Simulation summary

compound	space group	system	theory	surface energy [J/m²]
orthorhombic PtNiAl2 (100)	Pmn21, No. 31	4.1 Å film	GGA-PBEsol	1.80